Calculated properties

binary-encounter-Bethe (BEB) theory on G0W0 levels//ωB97X-D3(BJ) run on gaseous SiMe2(SMe), name: (methanethiolato)dimethylsilicon (remark: not checked against measurements) finished: electron-impact ionization rate coefficient (Maxwellian electrons, kT = 2 eV) = 9e-16 m³/s, electron-impact ionization rate coefficient (Maxwellian electrons, kT = 3 eV) = 5.6e-15 m³/s, electron-impact ionization rate coefficient (Maxwellian electrons, kT = 5 eV) = 3e-14 m³/s, electron-impact ionization rate coefficient (Maxwellian electrons, kT = 10 eV) = 1.4e-13 m³/s